Simulation summary

| Crystal | Space group | System | Method | Remark | Result | observed |
|---|---|---|---|---|---|---|
| gamma-brass Ag5Zn8 | - | Al atom occupying a Zn lattice site (AlZn) (12-fold site), 1 in 16 | DFT (PBEsol) | doubtful: the k-mesh, or the interpolation on it, may be too coarse | density of states within about 0.4 eV of the Fermi level 0.166 states/eV per atom | - |
| orthorhombic ordered Ge0.125Si0.875 | Cmm2, No. 35 | (010) surface plane, 14.2 Å film, hydrogen-capped | DFT (PBE) | - | distance between the film's outermost nuclei other than H 12.88 Å; shortest distance between two atoms other than H 2.358 Å | - |
| monoclinic TiSnGe4O12 | C2, No. 5 | - | SevenNet-l3i5 (machine-learned potential) | - | transverse speed of sound in a polycrystal 3.158 km/s; elastic Debye temperature 437.5 K | - |
| tetragonal LaRu2P2 | I4/mmm, No. 139 | - | r2SCAN+rVV10 | - | density of states within about 0.2 eV of the Fermi level 0.454 states/eV per atom | - |
| tetragonal LaMnAs | P4/nmm, No. 129 | - | SevenNet-0 (machine-learned potential) | - | bulk modulus 50 GPa | - |
| Co | Fm-3m | - | DFT (PBEsol) | - | net moment 1.6 μB/atom | saturation moment per atom = 1.7 μB (fcc, approximate value) |
| monoclinic HfTa3Nb2N6 | Cm, No. 8 | - | SevenNet-0 (machine-learned potential) | - | shear modulus (Hill average) 102.1 GPa; Young's modulus (Hill average) 275.7 GPa; highest zone-centre vibration of the computed cell 605.3 cm⁻¹ | - |
| LuLa | - | (11-20) thin film, about 11 Å thick | optB88-vdW | - | density of states within about 0.2 eV of the Fermi level 1.652 states/eV per atom | - |
| rhombohedral TaSTe | R3m, No. 160 | 2D sheet, 2 layers | optB86b-vdW | doubtful | work function 5.1 eV | - |
| Nb2Cr2CN | P21/m | (010) surface, 7.6 Å film | DFT (PBEsol) | doubtful | calculated band gap 0.0 eV | - |
| tetragonal aluminum tantalate | I4_1md, No. 109 | - | HSE06@PBE | - | calculated smallest direct gap 4.576 eV | - |
| 2H-silicon carbide | - | neutral H at an interstitial site (H_{i}), 48-atom cell | DFT (PBEsol) | - | largest shift of a host atom 0.029 Å | - |
| Zr2S3Se | P3m1 | Sb substituting for S (site 1 of 3), 1 in 12 | HSE06 hybrid DFT | doubtful: the step to a band edge, which was taken from another method's bands, may not hold here | calculated gap between filled and empty levels 0.000 eV | - |
| wurtzite MgTe | P63mc | (11-20) surface, 20.5 Å film | DFT-LDA | doubtful: it includes the strain energy of another functional's geometry | surface energy 0.4 J/m2 | - |
| cubic molybdenum ditelluride | Pa-3, No. 205 | (001) surface plane, 6.8 Å film | PET-OMat-S (machine-learned potential) | doubtful: the cells may differ in a second way, such as a distortion that only some of them made, so their differences needn't come from the stated change | surface energy -0.4 J/m2 | - |
| CoCu3Sn4 | P-3m1 | - | SevenNet-l3i5 (machine-learned potential) | - | elastic constant C44 37.23 GPa; Poisson's ratio (Hill average) 0.412 | - |
| 2H-niobium disulfide | - | neutral B at an interstitial site (B_{i}), 24-atom cell, Nb-rich | rSCAN | doubtful: it includes the strain energy of another functional's geometry | defect formation energy -0.4 eV | - |
| wurtzite GaN | P63mc | O substituting for N, under -0.75% of biaxial strain in the (0001) plane, 1 in 18 | MACE-MPA-0 (machine-learned potential) | - | substitution energy -1.9 eV | - |
| orthorhombic Al4HfZrO10 | Amm2, No. 38 | - | MACE-MPA-0 (machine-learned potential) | - | elastic Debye temperature 554.2 K | - |
| Zr5Al2C3 | C2/m | Hf substituting for Zr (site 3 of 3), 1 in 15 | DFT (PBEsol) | - | density of states within about 0.4 eV of the Fermi level 0.346 states/eV per atom | - |
| rhombohedral ordered InSe0.5S0.5 | R3m, No. 160 | 2D sheet, 4 layers | PBE+D3 | - | calculated smallest direct gap 0.732 eV | - |
| monoclinic CuAl7 | C2/m, No. 12 | neutral antisite Cu on the Al sublattice (CuAl) (site 2 of 4), 24-atom cell, Al-rich | r2SCAN meta-GGA | - | defect formation energy 0.1 eV | - |
| cubic Ag3Pt | Pm-3m, No. 221 | - | r2SCAN meta-GGA | doubtful: it includes the strain energy of another functional's geometry | energy of formation 0.0 eV/atom | - |
| cubic Pt7Au | Fm-3m, No. 225 | - | PW91 | - | density of states within about 0.4 eV of the Fermi level 1.259 states/eV per atom | - |
| monoclinic ordered W0.5Mo0.5O3 | Pm, No. 6 | - | rVV10 | - | shear modulus (Hill average) 48.62 GPa; Young's modulus (Hill average) 116.8 GPa | - |
| orthorhombic Na2Pt | Cmcm, No. 63 | Co atom occupying a Pt lattice site (CoPt), under +1.5% of biaxial strain in the (10-10) plane, 1 in 8 | DFT (PBE) | - | substitution energy 2.5 eV | - |
| 4H-Ag | P63/mmc | (0001) surface, 4.7 Å film | DFT (PBE) | - | surface energy 0.9 J/m2 | Ag (Fm-3m): mean surface energy = 1.14 J/m² (crystal-vapour) |
| monoclinic AuGa8Sb | C2, No. 5 | neutral antisite Sb on the Ga sublattice (SbGa) (7-fold site), 30-atom cell, from the pure elements | DFT (PBE) | - | defect formation energy 0.3 eV | - |
| trigonal In2AlAs3 | P3m1, No. 156 | (11-20) surface plane, 8.5 Å film | revPBE | - | calculated band gap 1.1 eV | - |
| tetragonal Na2BaNBr | P4/mmm, No. 123 | - | DFT (PBEsol) | - | density of states within about 0.4 eV of the Fermi level 0.254 states/eV per atom | - |
| orthorhombic NiAuSn8 | C222, No. 21 | - | DFT-LDA | - | energy of formation -0.1 eV/atom | - |
| Ti3CN2 | C2/m | (100) surface, 9.0 Å film | DFT (PBEsol) | - | surface energy 3.6 J/m2 | - |